Crystal & Space group & Case & Theory & Remark & Result \\
\hline
β-trisilicon tetranitride & - & Re dopant on a Si site (ReSi), total magnetic moment 1 μB for q = +2 and 2 μB for q = +1 & DD-r2SCAN & such values missed their lab check & Franck–Condon relaxation energy in charge state +2 after a vertical transition from charge state +1 0.80 eV; HR factor, q = +2, starting at the q = +1 geometry 18; effective vibrational quantum ħΩ at charge +2 along the generalized coordinate Q between charge states +2 and +1 37 meV; Franck–Condon relaxation energy in charge state +1 after a vertical transition from charge state +2 0.82 eV; HR factor, q = +1, starting at the q = +2 geometry 18; effective vibrational quantum ħΩ at charge +1 along the generalized coordinate Q between charge states +2 and +1 38 meV \\
monoclinic hafnium dioxide & - & W dopant on a Hf site (WHf), M_tot = 2 μ_B at q = -2, M_tot = 1 μ_B at q = -3, metastable state at q = -2 & r2SCAN meta-GGA & one charge is never the lowest (negative U); the same atoms are lower as another defect; such values missed their lab check & Franck–Condon relaxation energy in charge state -2 after a vertical transition from charge state -3 1.15 eV \\
α-quartz SiO2 & P3221 & vacancy of Si, net spin 0 μB at charge 0 and 1 μB at charge -1, in a metastable form at charge -1 & HSE06 hybrid DFT & a lower electronic state was found; one charge is never the lowest (negative U); from an extrapolated curve; such values missed their lab check & Franck–Condon relaxation energy in charge state -1 after a vertical transition from charge state 0 4.43 eV \\
c-elemental silicon & - & As interstitial (Asᵢ), total magnetic moment 0 μB for q = +3 and 1 μB for q = +2 & DD-r2SCAN & the same atoms are lower as another defect; it has rearranged away from the named sites; one charge is never the lowest (negative U); such values missed their lab check & Franck–Condon relaxation energy in charge state +3 after a vertical transition from charge state +2 0.96 eV; Franck–Condon relaxation energy in charge state +2 after a vertical transition from charge state +3 0.04 eV \\